Formula; Space group; System; Functional; Remark; Result
WMn2Si; Fm-3m; Nb substituting for W, 1 in 8; HSE; -; density of states N(E) averaged over approximately EF ± 0.4 eV 0.422 states/eV per atom
NbW₄CN₄; No. 156; boron on the nitrogen site (site 2 of 4), 1/16 substitution; GGA-PBEsol; -; density of states N(E) averaged over approximately EF ± 0.4 eV 0.359 states/eV per atom
intermetallic NbMo₅PtAg; No. 25; indium on the silver site, 1/4 substitution; GGA-PBEsol; -; density of states N(E) averaged over approximately EF ± 0.4 eV 0.966 states/eV per atom
intermetallic Hf₂Pt₉Bi; No. 123; neutral platinum monovacancy (site 3 of 4), 24 atoms/cell; r²SCAN; -; density of states N(E) averaged over approximately EF ± 0.4 eV 0.396 states/eV per atom
intermetallic NbIrNiZn; No. 119; lithium on the nickel site, 1/8 substitution; GGA-PBEsol; doubtful: the average over energy may be far from the value at the Fermi level itself, and can even change the other way; density of states N(E) averaged over approximately EF ± 0.4 eV 0.535 states/eV per atom
Sc₃CuZn₃Si₂ (scandium copper zinc silicide); No. 157; neutral scandium-on-zinc antisite defect, 27 atoms/cell; WC; -; density of states N(E) averaged over approximately EF ± 0.4 eV 0.425 states/eV per atom
Y2PdGa7; P-4m2; -; HSE; -; density of states N(E) averaged over approximately EF ± 0.4 eV 0.245 states/eV per atom
InGa₃P₃Sb; No. 25; -; GGA-PBEsol; -; density of states N(E) averaged over approximately EF ± 0.4 eV 0.047 states/eV per atom
NbMoS2Se2; Pmm2; neutral O interstitial, 24-atom cell; HSE06+D3(BJ); -; density of states N(E) averaged over approximately EF ± 0.4 eV 0.260 states/eV per atom
ZrRh₅Si (zirconium rhodium silicide); No. 123; -; SCAN+rVV10; -; density of states N(E) averaged over approximately EF ± 0.4 eV 0.780 states/eV per atom
intermetallic Nb₇Mo; No. 123; -; r2SCAN+SOC; -; density of states N(E) averaged over approximately EF ± 0.4 eV 1.232 states/eV per atom
V₂WMoS₈ (vanadium tungsten molybdenum sulfide); No. 156; neutral molybdenum-on-vanadium antisite defect (site 1 of 2), 36 atoms/cell; r2SCAN+D3(BJ); -; "density of states N(E) averaged over approximately EF ± 0.4 eV 0.192 states/eV per atom; spin polarization around the Fermi energy -44.51 %; total spin magnetic moment of the cell 4.468 μ_B; highest spin moment of any atom 0.951 μ_B"